{"compound": "Y2O2Se", "space_group": "I4/mmm", "system": "on the lattice of Sc2O2Se", "method": "DFT (r2SCAN)", "calculated energy band gap [eV]": 3.05}
{"compound": "CsBa2AsBr2", "space_group": "P-6m2", "system": "+0.75% biaxial strain in the (0001) plane", "method": "DFT-PBE", "lattice parameter a [angstrom]": 4.754, "unit-cell parameter c [angstrom]": 13.06, "crystallographic density Dx [g cm⁻³]": 4.171, "nearest-neighbor distance averaged over all atoms [angstrom]": 3.453, "minimum first-shell coordination distance d_min of As [angstrom]": 3.297, "distance from arsenic to the furthest atom in its first coordination sphere [angstrom]": 3.297}
{"compound": "GeSiN2O", "space_group": "P2_1", "system": "+3% biaxial strain in the (100) plane, other dimensions held", "method": "DFT-PBEsol", "calculated energy band gap [eV]": 2.95}
{"compound": "RbNaCO3", "space_group": "P3m1", "system": "-0.5% uniaxial strain along [0001]", "method": "PET-OMAD-S (machine-learned potential)", "strain-induced change in total energy [meV per atom]": 0.038, "uniaxial normal stress (compression negative) [GPa]": -0.153}
{"compound": "MgFe3Cr8O16", "space_group": "P-4m2", "method": "PBE+U", "largest local magnetic moment (spin contribution) [μB]": 3.700}
{"compound": "Cd6ZnS7", "space_group": "Cm", "method": "Stillinger-Weber (force field)", "bulk modulus B0 [GPa]": 62}
{"compound": "Zn2HfSnO6", "space_group": "R3", "system": "+1.5% shear strain between [0001] and [11-20]", "method": "DFT (r2SCAN)", "calculated energy band gap [eV]": 3.11}
{"compound": "WTiSe3Te", "system": "2D sheet", "method": "DFT (r2SCAN)", "remark": "doubtful", "WF [eV]": 5.64}
{"compound": "TiVO4", "space_group": "Pmn21", "method": "DFT-PBEsol", "ΔEf [eV atom⁻¹]": -2.72}
{"compound": "W2TaReS8", "space_group": "P-6m2", "method": "PBE+D3(BJ)", "lattice parameter a [angstrom]": 3.206, "unit-cell parameter c [angstrom]": 23.87, "crystallographic density Dx [g cm⁻³]": 7.747, "nearest-neighbor distance averaged over all atoms [angstrom]": 2.417, "minimum first-shell coordination distance d_min of W [angstrom]": 2.417, "distance from tungsten to the furthest atom in its first coordination sphere [angstrom]": 2.420}
{"compound": "ordered Ga0.5Al0.5As", "space_group": "Pmc2_1", "method": "DFT-PBEsol", "remark": "doubtful: it includes the strain energy of another functional's geometry", "relative energy vs. Pmn21 ordering [meV per atom]": 1.026}
{"compound": "cubic perovskite YAlO3", "system": "at 7.5 GPa", "method": "DFT-PBE", "electron effective mass m* [m_0]": 0.44}